Computed values

When ClF3 adsorbed on hydroxylated bixbyite In2O3(111), with 3.4 bridging OH per nm² (coverage 0.56 per nm², reacted: split into OFCl (with O from the surface, unbound) and 2 × F (on In), 2 Cl-F bonds opened) is calculated with ωB97M-V//r2SCAN+rVV10 (remark: not checked against measurements; other products may be lower), the reactive adsorption energy from the gas (negative if exothermic) is -3.06 eV.
We ran TASK on an O vacancy near the interface of Hf0.5Zr0.5O2/SiO2 on Si(001) (1.7 Å into the amorphous Hf0.5Zr0.5O2 from interface 2, the first interface of SiO2 with Hf0.5Zr0.5O2, at a site bonded to 3 Hf) (remark: one site in one model; not converged with the cell's size; a lower structure may be missing; the same calculation in HSE06 missed its lab check) and found that its effective correlation energy U (charge +1) is 0.03 eV.
We ran r2SCAN ΔSCF on r2SCAN+rVV10 geometries on a surface O atom (bonded to Si, and to Zn of the adsorbate; 0.2 Å below the adsorbate-free surface's top heavy atom) beside the adsorbed product of the step O-ZnMe* + O3 → O-Zn(OOOMe)* (earlier: ZnMe2 binds at O-H and loses Me as CH4) on α-cristobalite SiO2(101) with 4.9 Q³ silanols/nm² (coverage = 0.61/nm2) (remark: its lab check passed, but had no case like this; the product may have lower forms) and found that its core-level O 1s binding energy (from the vacuum level of the adsorbate-free surface, calibrated to one measured line) is 536.40 eV, its core-level O 1s binding-energy shift (relative to the substrate's own line) is -1.57 eV, its initial-state part of the O 1s shift (relative to the substrate's own line) is -1.16 eV and its final-state (screening) part of the O 1s shift (relative to the substrate's own line) is -0.41 eV.
We ran PBE0-D3(BJ) on r2SCAN+rVV10 geometries on the reaction Si-O + H2 → Si-H + H-O of one molecule with one Si-O bond in amorphous Si4O5N2 (at one 1.69 Å bond picked for a low transition state, with the attacked Si bonded to 3 N and 1 O, and the leaving O to 2 Si at an angle of 94° to the bond) (remark: not checked against measurements; a learned potential made the glass) and found that its energy of the molecule beside the bond before it reacts (relative to the free gas and the empty glass) is -0.10 eV.
We ran binary-encounter-Bethe (BEB) theory on G0W0 levels//ωB97X-D3(BJ) on gaseous Hf(CF3)(OMe)3 (name: trimethoxo(trifluoromethyl)hafnium) (remark: not checked against measurements) and found that its electron-impact ionization rate coefficient (Maxwellian electrons, kT = 2 eV) is 3.2e-16 m³/s, its electron-impact ionization rate coefficient (Maxwellian electrons, kT = 3 eV) is 3.1e-15 m³/s, its electron-impact ionization rate coefficient (Maxwellian electrons, kT = 5 eV) is 2.3e-14 m³/s and its electron-impact ionization rate coefficient (Maxwellian electrons, kT = 10 eV) is 1.4e-13 m³/s.
When isolated Sn(ads) at step B (triangular microfacet) of Ir(111) is calculated with DFT-PBEsol (remark: the same calculation in r2SCAN+rVV10 missed its lab check on barriers), the hopping barrier on the upper terrace is 0.141 eV, the hopping barrier along the step's foot is 0.472 eV, the barrier for descending the step by a hop, from its upper edge is 0.431 eV and the Ehrlich-Schwoebel barrier by a hop (descent saddle less terrace saddle) is 0.189 eV.
We ran r2SCAN ΔSCF on r2SCAN+rVV10 geometries on a C atom (in C4F2; bonded to 2 C, and to 3 Ta of the surface) of reacted hexafluorobutadiene (split into 4 × F (on Ta) and C4F2 (on Ta)) on adsorbate-free Ta(110) (coverage = 0.81/nm2) (remark: its lab check passed, but had no case like this; other products may be lower) and found that its core-level C 1s binding energy (from the Fermi level, calibrated to one measured line) is 283.75 eV.
When the aqueous conversion of [Fe(C9H6NO)(H2O)4]²⁺ (octahedral, sextet, ligand bound by 1 phenolic O and 1 ring N) to [Fe(C9H7NO)(OH)(H2O)4]²⁺ (octahedral, sextet, ligand bound by 1 phenolic O, protonated at ring N) (balanced by liquid water; ligand, in any protonation state: 8-hydroxyquinolinate) is calculated with r2SCAN-D4/SMD//B3LYP-D4 with no outer waters (remark: not checked against measurements; a ligand is largely a radical, so the oxidation state is only formal), the standard Gibbs energy change at 25 °C is 9.7 kJ/mol.
We ran LAK on r2SCAN geometries on an In atom (bonded to 5 O at 2.05 to 2.25 Å) in non-crystalline In-Ga oxide of metal composition In:Ga = 1:2 (melt-quench model no. 4, without defects) (remark: such values missed their lab check, which had only other elements; a learned potential made the glass) and found that its quadrupole coupling C_Q of ¹¹⁵In is -154 MHz.
When acetylacetone (enol) adsorbed on bare monoclinic ZrO2(001) (0.93 intact molecules per nm²) is calculated with RPBE-D3//r2SCAN+rVV10 (remark: the surface is metastable, as it has a lower form; at best metastable, as a reacted form is lower in r2SCAN+rVV10; a bond of the surface opens), the adsorption energy (negative if bound) is -1.78 eV.
We ran DD-r2SCAN on the H_i–V_Si center in zinc-blende Si0.5Ge0.5 [F-43m] (atomically ordered alloy, net magnetization 1 μB/cell (q = 0), 2 μB/cell (q = -1)) (remark: the spin is unsure; from an extrapolated curve; such barriers missed their lab check, and real ones can be far lower) and found that its classical capture barrier from the configuration-coordinate curves (electron capture at charge 0) is 0.86 eV.
We ran rev-vdW-DF2 on RuCp adsorbed on Al/Ru-terminated RuAl(110) and found that its shortest bond from adsorbate Ru to surface Ru is 2.39 Å, its shortest bond from adsorbate Ru to surface Al is 2.70 Å, its longest Ru-C bond length within the adsorbate is 2.28 Å and its longest C-C bond length within the adsorbate is 1.44 Å.
When an In atom (bonded to 5 O; 2.81 Å from the defect) at interstitial H (charge -1; as a hydroxyl; nearest metals Zn at 2.5 Å, Zn at 2.8 Å, In at 2.8 Å, In at 2.8 Å and Zn at 2.8 Å) in amorphous mixed oxide of indium, gallium and zinc in the atomic proportions 5:1:3 is calculated with DFT (r2SCAN) (remark: not checked against measurements; a learned potential made the glass; it may ionize in a larger cell; metals trap two of the electrons, and in HSE06 such forms are almost never as stable as charge +1; includes a lasting rearrangement of the glass; without the cell's charged background, about 0.2 eV higher per unit of positive charge; with the core hole its sign may differ), the initial-state In 1s binding-energy shift (relative to its element's mean in the defect-free film) is 0.04 eV and the initial-state In 1s binding-energy shift (relative to the same atom without the defect) is 0.27 eV.
We ran DFT (r2SCAN) on Ru_i in zinc-blende ZnS [F-43m] (remark: the spin is unsure; a lower state may be missing) and found that its local moment on the Ru atom (charge 0, in its PAW sphere) is 1.69 μB and its local moment on the Ru atom (charge -1, in its PAW sphere) is 0.80 μB.
We ran r2SCAN+rVV10 on interstitial O near the interface of amorphous HfO2 on monolayer MoS2 (0.0 Å into the monolayer MoS2 from interface 2, bonded to 1 Hf + 1 S at charge 0, bonded to 1 Hf + 1 S at charge -2, Fermi level at the VBM of monolayer MoS2, against O2 molecules) (remark: one site in one model; includes a wider rearrangement of the stack; not converged with the cell's size; not checked against measurements) and found that its formation energy (charge 0) is -1.05 eV, its formation energy (charge -1) is 0.60 eV and its formation energy (charge -2) is 2.25 eV.
We ran RPBE on H diffusion in bulk W (remark: the same calculation in r2SCAN missed its lab check) and found that its energy of the substitutional H above the most stable state of H there is 2.00 eV and its energy of the interstitial H above the most stable state of H there is 0.00 eV.